Q: What does r2SCAN give for Cl9Cu2MgRb3 [P-3m1, no. 164]?
A: The mean electron effective mass is 1.10 electron masses.

Task: estimate the r2SCAN+U+rVV10 result for RbMnVI6 [C2].
Answer: mean electron effective mass 6.20 electron masses

Task: estimate the r2SCAN result for YSF [P63/mmc].
Answer: mean electron effective mass 0.73 electron masses

Task: estimate the r2SCAN result for BaF5Rh [C2/c, no. 15].
Answer: mean electron effective mass 1.50 electron masses

Q: What does r2SCAN+rVV10 give for Bi2K2S6U [C2/m, no. 12]?
A: The mean electron effective mass is 20.00 electron masses.

Q: What does r2SCAN give for La3PO3 [C2/m]?
A: The mean electron effective mass is 1.10 electron masses.

Q: What does r2SCAN give for Cs2O7S2 [C2/c, no. 15]?
A: The mean electron effective mass is 0.53 electron masses.

Task: estimate the r2SCAN result for BiK2O6Pu [Fm-3m, no. 225].
Answer: mean electron effective mass 8.70 electron masses

Task: estimate the r2SCAN result for 21H-CSi.
Answer: mean electron effective mass 0.49 electron masses
Measurements on CSi (phase not stated) find an electron mass of 0.6 m_e (mean value).

Q: What does r2SCAN+rVV10 give for Hg3Rb2Te4 [Pbcn, no. 60]?
A: The mean electron effective mass is 0.20 electron masses.

Task: estimate the r2SCAN+U+rVV10 result for Br6MgTiTl [Cc, no. 9].
Answer: mean electron effective mass 8.20 electron masses

Q: What does r2SCAN give for Ba3F3N [P21/m, no. 11]?
A: The mean electron effective mass is 0.71 electron masses.

Task: estimate the r2SCAN+rVV10 result for Br12CaGe5 [C2/m, no. 12].
Answer: mean electron effective mass 0.49 electron masses

Q: What does r2SCAN give for Pr2S5Th [Pnma, no. 62]?
A: The mean electron effective mass is 0.68 electron masses.

Q: What does r2SCAN+rVV10 give for C17H15BrO [C2, no. 5]?
A: The mean electron effective mass is 12.00 electron masses.

Q: What does r2SCAN give for Cl3Li2Na [I4/mmm, no. 139]?
A: The mean electron effective mass is 0.46 electron masses.

Q: What does r2SCAN+rVV10 give for C38H32As2 [C2, no. 5]?
A: The mean electron effective mass is 8.80 electron masses.

Task: estimate the r2SCAN result for RbIF4 [C2/c].
Answer: mean electron effective mass 2.50 electron masses

Q: What does r2SCAN give for Nb2O15Ti2Y4 [Imm2, no. 44]?
A: The mean electron effective mass is 4.20 electron masses.

Task: estimate the r2SCAN result for Cs2F5RbSr [Immm, no. 71].
Answer: mean electron effective mass 0.53 electron masses

Task: estimate the r2SCAN+rVV10 result for MnRb2S4Ti [Fddd, no. 70].
Answer: mean electron effective mass 2.70 electron masses

Task: estimate the r2SCAN+rVV10 result for C15H18O5 [P21, no. 4].
Answer: mean electron effective mass 20.00 electron masses

Task: estimate the r2SCAN+U+rVV10 result for NiPNO5 [Pmn21].
Answer: mean electron effective mass 13.00 electron masses

Task: estimate the HSE06+SOC result for Sb2SnTe4 [R-3m, no. 166].
Answer: mean electron effective mass 0.09 electron masses